Computed values

(101) face of α-cristobalite (SiO$_2$) bearing 4.9 single silanols (≡Si–OH) per square nanometre, reaction Ge-O-H* + TiCl4 → Ge-O-TiCl3* + HCl (next cycle's ligand exchange; following O-H* + GeCl4 → O-GeCl3* + HCl and then O-GeCl3* + H2O → O-GeCl2(OH)* + HCl and then O-GeCl2(OH)* + H2O → O-GeCl(OH)2* + HCl and then O-GeCl(OH)2* + H2O → O-Ge(OH)3* + HCl; the grafted Ge is bonded to one O of the surface), periodic cell with a 1.63 nm² cross section | transition-state theory on rev-vdW-DF2//r²SCAN+rVV10 (remark: r2SCAN+rVV10 missed its lab check on barriers) | log_10 k(300 °C) for barrier crossing by the adsorbed reactant (k in s⁻¹) 8.5 | log_10 k(400 °C) for barrier crossing by the adsorbed reactant (k in s⁻¹) 9.2